Relaxed structures from a DFT study of interstitial Zr at the perfect screw dislocation in Si (Fd-3m)

They can include metastable forms and reference structures, such as a clean host or a free molecule. Learned potentials proposed many of the starting structures, and made any amorphous part.

The defect in the dipole's cell (Si576Zr, charge -2), relaxed in r2SCAN:
577
Lattice="20.3435 -18.8596 1.9249 19.8426 18.8596 -1.9245 0 0 15.3992" pbc="T T T"
Si 28.885 9.828 -0.94
Si 13.281 8.964 -0.726
Si 26.65 9.085 -0.723
Si 13.278 6.607 -0.647
Si 15.501 9.77 -0.584
Si 15.5 12.13 -0.568
Si 24.411 13.007 -0.581
Si 17.764 5.867 -0.477
Si 24.432 5.928 -0.524
Si 19.981 6.677 -0.459
Si 19.972 9.033 -0.508
Si 22.194 9.841 -0.542
Si 22.188 12.199 -0.495
Si 17.72 12.929 -0.47
Si 17.793 3.514 -0.328
Si 17.699 15.284 -0.343
Si 19.911 16.101 -0.308
Si 19.85 18.452 -0.052
Si 13.573 -0.455 0.049
Si 26.671 -0.378 0.049
Si 15.741 0.358 -0.029
Si 22.269 0.411 -0.037
Si 39.07 0.387 -0.004
Si 5.591 0.437 0.078
Si 24.643 -3.513 0.394
Si 13.508 -2.813 0.364
Si 28.77 0.556 0.407
Si 5.48 2.78 0.359
Si 34.527 3.485 0.402
Si 26.863 -2.706 0.537
Si 32.307 2.675 0.543
Si 11.32 -3.698 0.65
Si 7.714 3.5 0.608
Si 11.306 -6.015 0.726
Si 7.707 5.873 0.699
Si 29.148 -6.689 0.824
Si 30.002 6.708 0.887
Si 30.013 9.058 0.947
Si 9.923 6.639 1.04
Si 9.924 9 0.955
Si 9.052 -6.676 1.053
Si 31.381 -5.956 1.143
Si 31.388 -3.604 1.208
Si 27.753 3.681 1.241
Si 27.758 6.006 1.181
Si 12.164 9.733 1.167
Si 25.539 9.86 1.243
Si 12.202 2.674 1.341
Si 14.409 5.835 1.324
Si 25.541 12.221 1.302
Si 6.763 -2.667 1.376
Si 16.632 6.634 1.419
Si 23.319 6.707 1.409
Si 16.628 8.988 1.356
Si 23.315 9.064 1.37
Si 18.846 9.798 1.415
Si 14.388 12.887 1.355
Si 4.543 -3.49 1.493
Si 33.6 -2.811 1.481
Si 25.567 2.795 1.539
Si 14.425 3.479 1.48
Si 21.101 5.9 1.478
Si 18.839 12.154 1.451
Si 21.056 12.962 1.451
Si 10.286 -0.551 1.606
Si 18.913 2.732 1.635
Si 21.125 3.544 1.618
Si 21.026 15.315 1.591
Si 33.581 -0.464 1.826
Si 23.34 -0.384 1.934
Si 2.196 0.412 1.904
Si 12.407 0.352 1.884
Si 18.986 0.384 1.916
Si 25.506 0.436 1.878
Si 35.77 0.362 1.917
Si 16.782 -0.434 1.96
Si 6.67 -0.344 2.027
Si 19.156 -16.121 2.181
Si 21.366 -15.308 2.203
Si 21.281 -3.543 2.211
Si 16.837 -2.786 2.19
Si 21.345 -12.953 2.336
Si 19.091 -6.701 2.342
Si 21.31 -5.897 2.35
Si 14.623 -3.587 2.296
Si 23.491 -2.729 2.255
Si 35.665 2.707 2.271
Si 4.355 3.568 2.286
Si 16.882 -12.214 2.384
Si 23.564 -12.153 2.409
Si 16.876 -9.857 2.432
Si 23.565 -9.796 2.439
Si 19.098 -9.057 2.386
Si 14.634 -5.94 2.427
Si 14.659 -13.013 2.481
Si 25.791 -6.639 2.505
Si 10.155 -2.77 2.518
Si 12.41 -9.076 2.638
Si 25.786 -8.993 2.571
Si 12.417 -6.731 2.641
Si 28.041 -3.506 2.559
Si 31.156 3.497 2.583
Si 28.028 -5.874 2.685
Si 8.811 2.857 2.655
Si 31.149 5.862 2.722
Si 8.705 0.553 2.933
Si 28.783 0.588 2.857
Si 28.887 9.846 2.92
Si 7.932 -5.86 3.042
Si 11.057 5.835 3.033
Si 32.519 -6.783 3.07
Si 30.276 -2.816 3.113
Si 28.907 2.894 3.098
Si 13.284 8.965 3.136
Si 26.657 9.083 3.146
Si 7.944 -3.494 3.158
Si 11.061 3.473 3.178
Si 13.285 6.611 3.213
Si 26.655 6.728 3.159
Si 24.437 5.931 3.332
Si 19.968 9.028 3.343
Si 15.51 9.75 3.268
Si 22.189 9.836 3.308
Si 15.512 12.098 3.282
Si 24.406 12.998 3.264
Si 34.727 -3.619 3.391
Si 17.754 5.864 3.375
Si 19.974 6.672 3.392
Si 22.184 12.192 3.354
Si 17.721 12.926 3.385
Si 36.933 -2.797 3.527
Si 3.393 -2.723 3.476
Si 15.563 2.694 3.468
Si 17.779 3.508 3.521
Si 24.456 3.575 3.464
Si 17.695 15.283 3.519
Si 22.246 2.764 3.565
Si 19.905 16.099 3.551
Si 3.236 -0.383 3.822
Si 36.905 -0.444 3.793
Si 26.765 -0.329 3.763
Si 15.61 0.353 3.835
Si 22.303 0.414 3.849
Si 32.55 0.367 3.805
Si 39.099 0.379 3.841
Si 19.83 18.447 3.838
Si 13.384 -0.46 3.933
Si 20.111 -0.404 3.867
Si 5.402 0.43 3.9
Si 30.453 -0.602 3.951
Si 22.488 -16.098 4.104
Si 18.035 -15.343 4.145
Si 17.957 -3.571 4.13
Si 20.168 -2.756 4.108
Si 24.643 -3.493 4.233
Si 13.495 -2.803 4.215
Si 5.465 2.788 4.212
Si 18.008 -12.987 4.287
Si 24.683 -12.939 4.336
Si 20.227 -12.181 4.272
Si 20.222 -9.825 4.312
Si 15.758 -6.725 4.339
Si 22.441 -6.663 4.298
Si 17.977 -5.925 4.261
Si 26.863 -2.668 4.342
Si 34.527 3.489 4.256
Si 15.758 -9.081 4.373
Si 22.445 -9.022 4.35
Si 24.664 -5.856 4.386
Si 32.313 2.678 4.405
Si 13.537 -12.233 4.452
Si 26.906 -12.161 4.502
Si 13.538 -9.881 4.513
Si 26.909 -9.807 4.512
Si 11.26 -3.521 4.466
Si 7.652 3.673 4.494
Si 11.266 -5.894 4.564
Si 7.664 5.991 4.564
Si 29.138 -9.059 4.749
Si 29.143 -6.701 4.668
Si 30.02 6.66 4.713
Si 9.923 9.007 4.803
Si 30.019 9.023 4.779
Si 9.047 -6.655 4.913
Si 9.917 6.652 4.884
Si 31.399 -6.044 4.966
Si 31.417 -3.725 5.009
Si 27.795 5.913 5.039
Si 12.16 9.741 5.03
Si 27.807 3.551 5.116
Si 25.53 9.869 5.093
Si 6.771 -2.697 5.198
Si 12.211 2.643 5.222
Si 14.407 5.824 5.182
Si 16.626 8.989 5.219
Si 23.311 9.064 5.221
Si 25.53 12.223 5.155
Si 14.393 12.855 5.195
Si 4.548 -3.505 5.335
Si 33.605 -2.855 5.315
Si 14.431 3.463 5.341
Si 21.097 5.901 5.327
Si 16.63 6.632 5.279
Si 23.315 6.707 5.259
Si 18.848 9.797 5.268
Si 18.843 12.154 5.304
Si 21.063 12.966 5.303
Si 25.588 2.788 5.389
Si 21.038 15.322 5.44
Si 8.69 0.527 5.454
Si 18.908 2.733 5.48
Si 21.12 3.546 5.465
Si 33.682 -0.502 5.63
Si 6.569 -0.375 5.734
Si 18.98 0.382 5.74
Si 25.709 0.447 5.719
Si 16.788 -0.438 5.762
Si 23.482 -0.37 5.781
Si 2.191 0.408 5.81
Si 35.829 0.354 5.763
Si 12.303 0.321 5.879
Si 19.159 -16.13 6.035
Si 16.832 -2.787 6.032
Si 21.37 -15.319 6.053
Si 14.62 -3.594 6.14
Si 21.298 -3.532 6.063
Si 23.515 -2.717 6.109
Si 35.658 2.693 6.122
Si 4.349 3.565 6.143
Si 21.348 -12.963 6.186
Si 16.881 -12.212 6.236
Si 19.1 -9.052 6.237
Si 19.097 -6.696 6.195
Si 21.316 -5.889 6.2
Si 14.66 -13.013 6.339
Si 23.567 -12.162 6.259
Si 16.878 -9.855 6.284
Si 23.562 -9.806 6.288
Si 25.785 -6.664 6.347
Si 14.634 -5.947 6.268
Si 25.79 -9.026 6.414
Si 12.409 -6.727 6.44
Si 27.997 -3.512 6.372
Si 30.363 -0.585 6.409
Si 8.819 2.748 6.363
Si 12.407 -9.083 6.456
Si 28.008 -5.88 6.522
Si 10.162 -2.879 6.511
Si 31.146 3.491 6.45
Si 31.14 5.86 6.582
Si 30.247 -2.888 6.83
Si 10.268 -0.574 6.785
Si 28.888 9.821 6.755
Si 32.509 -6.774 6.937
Si 7.914 -5.856 6.901
Si 11.04 5.838 6.876
Si 7.912 -3.493 7.037
Si 28.94 2.77 7.016
Si 11.029 3.472 7.001
Si 26.655 6.723 6.978
Si 13.28 8.962 6.989
Si 26.655 9.073 6.976
Si 13.277 6.605 7.062
Si 15.502 9.764 7.128
Si 15.501 12.121 7.149
Si 24.412 13.006 7.123
Si 34.728 -3.668 7.217
Si 17.764 5.869 7.229
Si 24.439 5.925 7.174
Si 19.982 6.677 7.245
Si 19.973 9.033 7.196
Si 22.194 9.84 7.161
Si 22.189 12.198 7.207
Si 17.72 12.925 7.235
Si 3.412 -2.723 7.321
Si 15.582 2.698 7.327
Si 24.456 3.569 7.308
Si 36.914 -2.802 7.387
Si 32.397 0.347 7.43
Si 22.245 2.762 7.405
Si 17.792 3.516 7.376
Si 17.697 15.28 7.364
Si 19.908 16.099 7.396
Si 36.844 -0.451 7.686
Si 3.367 -0.38 7.682
Si 20.1 -0.405 7.696
Si 26.78 -0.342 7.747
Si 15.739 0.358 7.674
Si 22.313 0.409 7.659
Si 39.04 0.373 7.712
Si 19.84 18.45 7.654
Si 13.572 -0.456 7.75
Si 5.592 0.438 7.781
Si 28.945 0.547 7.804
Si 22.479 -16.099 7.968
Si 18.028 -15.347 7.995
Si 17.953 -3.566 7.977
Si 20.167 -2.756 7.954
Si 18.003 -12.991 8.136
Si 20.223 -12.186 8.119
Si 22.44 -6.668 8.146
Si 17.971 -5.922 8.11
Si 24.653 -3.504 8.084
Si 13.508 -2.813 8.064
Si 5.481 2.781 8.06
Si 34.499 3.461 8.104
Si 24.682 -12.941 8.196
Si 20.22 -9.83 8.16
Si 15.753 -9.08 8.224
Si 22.442 -9.026 8.198
Si 15.751 -6.724 8.19
Si 24.663 -5.867 8.231
Si 26.873 -2.689 8.212
Si 13.525 -12.222 8.305
Si 11.32 -3.699 8.349
Si 32.275 2.637 8.263
Si 7.714 3.503 8.309
Si 26.898 -12.145 8.4
Si 13.525 -9.859 8.361
Si 26.901 -9.797 8.388
Si 11.306 -6.017 8.425
Si 7.706 5.877 8.399
Si 29.124 -6.695 8.514
Si 29.137 -9.055 8.6
Si 30.013 6.677 8.567
Si 30.018 9.034 8.632
Si 9.053 -6.681 8.749
Si 9.922 6.647 8.74
Si 9.92 9.01 8.654
Si 31.358 -5.974 8.803
Si 31.325 -3.621 8.864
Si 27.771 3.638 8.925
Si 27.774 5.971 8.879
Si 12.153 9.766 8.866
Si 25.544 9.851 8.943
Si 12.202 2.675 9.042
Si 14.408 5.838 9.03
Si 25.544 12.214 9
Si 33.571 -2.892 9.103
Si 6.763 -2.665 9.078
Si 16.631 6.639 9.126
Si 23.325 6.704 9.108
Si 16.625 8.995 9.069
Si 23.318 9.061 9.07
Si 18.846 9.8 9.118
Si 14.37 12.921 9.052
Si 4.545 -3.49 9.195
Si 25.577 2.79 9.236
Si 14.424 3.481 9.183
Si 21.106 5.898 9.177
Si 18.839 12.156 9.155
Si 21.056 12.963 9.153
Si 10.286 -0.551 9.306
Si 18.919 2.731 9.334
Si 21.131 3.542 9.315
Si 21.029 15.317 9.291
Si 33.497 -0.574 9.366
Zr 30.797 -0.533 9.638
Si 23.4 -0.381 9.63
Si 2.188 0.413 9.606
Si 12.406 0.352 9.584
Si 18.995 0.381 9.608
Si 25.584 0.438 9.584
Si 35.665 0.358 9.62
Si 16.788 -0.436 9.655
Si 6.675 -0.342 9.727
Si 19.138 -16.133 9.892
Si 21.352 -15.318 9.907
Si 21.293 -3.542 9.91
Si 16.838 -2.788 9.889
Si 21.335 -12.963 10.037
Si 19.092 -6.704 10.041
Si 21.312 -5.898 10.049
Si 14.624 -3.59 9.994
Si 23.508 -2.729 9.956
Si 35.61 2.707 9.993
Si 4.354 3.57 9.986
Si 16.867 -12.227 10.084
Si 23.554 -12.163 10.109
Si 16.87 -9.866 10.132
Si 23.555 -9.808 10.139
Si 19.093 -9.062 10.085
Si 14.633 -5.944 10.125
Si 14.64 -13.03 10.185
Si 25.771 -6.659 10.201
Si 27.996 -3.542 10.231
Si 10.155 -2.772 10.217
Si 12.411 -9.086 10.332
Si 25.773 -9.008 10.27
Si 12.417 -6.738 10.337
Si 31.122 3.506 10.299
Si 27.997 -5.898 10.382
Si 8.814 2.861 10.354
Si 31.129 5.868 10.435
Si 8.709 0.556 10.632
Si 28.891 9.833 10.611
Si 7.934 -5.865 10.739
Si 11.057 5.844 10.732
Si 32.496 -6.737 10.769
Si 30.185 -2.83 10.769
Si 28.884 2.847 10.81
Si 13.276 8.99 10.834
Si 26.663 9.068 10.842
Si 7.945 -3.497 10.856
Si 11.063 3.479 10.878
Si 13.282 6.629 10.912
Si 26.668 6.708 10.858
Si 28.777 0.53 11.019
Si 24.443 5.927 11.03
Si 19.97 9.027 11.042
Si 15.5 9.781 10.971
Si 22.191 9.834 11.007
Si 15.493 12.14 10.99
Si 24.408 12.997 10.961
Si 34.689 -3.577 11.085
Si 17.757 5.862 11.075
Si 19.977 6.671 11.09
Si 22.186 12.192 11.053
Si 17.715 12.937 11.083
Si 36.91 -2.789 11.221
Si 3.395 -2.722 11.175
Si 15.565 2.692 11.166
Si 17.782 3.506 11.219
Si 24.463 3.573 11.161
Si 17.689 15.294 11.21
Si 19.903 16.104 11.246
Si 22.253 2.762 11.261
Si 3.241 -0.381 11.517
Si 36.852 -0.439 11.488
Si 15.612 0.351 11.529
Si 22.315 0.411 11.533
Si 39.064 0.382 11.529
Si 19.83 18.454 11.517
Si 13.385 -0.462 11.631
Si 20.12 -0.406 11.556
Si 26.707 -0.38 11.552
Si 5.406 0.434 11.597
Si 32.46 0.556 11.595
Si 22.486 -16.098 11.804
Si 17.96 -3.572 11.827
Si 20.173 -2.758 11.805
Si 18 -15.359 11.85
Si 24.644 -3.51 11.941
Si 13.494 -2.805 11.912
Si 5.469 2.791 11.91
Si 17.99 -12.997 11.989
Si 24.683 -12.937 12.035
Si 20.214 -12.191 11.972
Si 20.214 -9.833 12.012
Si 15.757 -6.726 12.038
Si 22.435 -6.671 11.999
Si 17.977 -5.926 11.959
Si 34.502 3.545 11.975
Si 15.754 -9.082 12.072
Si 22.437 -9.031 12.05
Si 24.658 -5.869 12.089
Si 26.871 -2.712 12.065
Si 13.523 -12.236 12.158
Si 26.908 -12.156 12.203
Si 13.532 -9.884 12.212
Si 26.91 -9.8 12.212
Si 11.26 -3.525 12.164
Si 32.256 2.813 12.18
Si 7.656 3.679 12.193
Si 11.266 -5.898 12.261
Si 7.668 5.998 12.263
Si 29.141 -9.041 12.45
Si 29.141 -6.681 12.368
Si 30.01 6.671 12.428
Si 9.928 9.023 12.502
Si 30.014 9.029 12.483
Si 9.049 -6.665 12.607
Si 30.384 0.394 12.616
Si 9.921 6.664 12.583
Si 31.382 -5.955 12.661
Si 31.379 -3.608 12.701
Si 12.157 9.781 12.725
Si 27.804 3.537 12.84
Si 27.79 5.904 12.758
Si 25.532 9.867 12.786
Si 6.773 -2.698 12.896
Si 12.212 2.644 12.92
Si 14.407 5.826 12.874
Si 16.624 8.995 12.91
Si 23.313 9.062 12.919
Si 25.532 12.222 12.85
Si 14.375 12.929 12.902
Si 4.551 -3.506 13.032
Si 33.573 -2.757 13.005
Si 14.432 3.464 13.036
Si 21.099 5.9 13.024
Si 16.629 6.636 12.972
Si 23.316 6.706 12.955
Si 18.847 9.8 12.963
Si 18.842 12.158 12.998
Si 21.062 12.967 12.999
Si 25.581 2.786 13.095
Si 21.038 15.324 13.135
Si 8.691 0.529 13.152
Si 18.91 2.73 13.177
Si 21.121 3.545 13.16
Si 6.572 -0.375 13.431
Si 33.62 -0.402 13.376
Si 18.979 0.379 13.428
Si 25.635 0.441 13.444
Si 16.787 -0.439 13.455
Si 23.431 -0.379 13.495
Si 2.193 0.412 13.498
Si 35.804 0.376 13.464
Si 12.305 0.321 13.577
Si 19.151 -16.129 13.73
Si 21.365 -15.32 13.749
Si 16.832 -2.788 13.728
Si 14.62 -3.594 13.838
Si 21.296 -3.535 13.764
Si 23.512 -2.724 13.813
Si 35.664 2.721 13.81
Si 4.353 3.568 13.84
Si 21.345 -12.964 13.884
Si 16.884 -12.193 13.938
Si 19.102 -9.046 13.937
Si 19.097 -6.693 13.895
Si 21.315 -5.89 13.902
Si 23.566 -12.163 13.957
Si 16.881 -9.84 13.984
Si 23.562 -9.808 13.988
Si 14.633 -5.947 13.966
Si 14.664 -12.972 14.051
Si 25.79 -9.027 14.117
Si 12.408 -6.726 14.14
Si 25.785 -6.667 14.052
Si 27.997 -3.527 14.105
Si 8.82 2.749 14.061
Si 12.403 -9.082 14.156
Si 28.012 -5.887 14.236
Si 10.163 -2.88 14.209
Si 31.114 3.562 14.194
Si 31.128 5.912 14.317
Si 10.27 -0.575 14.483
Si 32.5 -6.721 14.634
Si 7.917 -5.86 14.597
Si 30.248 -2.92 14.612
Si 11.042 5.84 14.572
Si 7.914 -3.497 14.734
Si 30.429 -0.619 14.716
Si 11.03 3.473 14.699
Si 26.643 6.739 14.676
Si 28.921 2.749 14.768
Si 34.701 -3.569 14.931
Si 3.412 -2.722 15.016
Si 15.582 2.697 15.022
Si 24.447 3.573 15.008
Si 36.918 -2.78 15.078
Si 22.236 2.764 15.107
Si 3.366 -0.379 15.374
Si 20.071 -0.406 15.397
Si 36.884 -0.43 15.361
Si 32.474 0.342 15.352
Si 22.483 -16.096 15.661
Si 18.033 -15.335 15.69
Si 17.949 -3.566 15.676
Si 20.16 -2.757 15.652
Si 18.01 -12.981 15.833
Si 20.229 -12.181 15.818
Si 22.439 -6.669 15.848
Si 17.97 -5.92 15.81
Si 24.685 -12.937 15.894
Si 20.223 -9.826 15.859
Si 15.754 -9.072 15.925
Si 22.444 -9.025 15.898
Si 15.75 -6.718 15.89
Si 24.661 -5.872 15.936
Si 13.523 -12.2 16.014
Si 26.902 -12.141 16.1
Si 13.524 -9.844 16.065
Si 26.908 -9.792 16.089
Si 29.144 -9.05 16.305
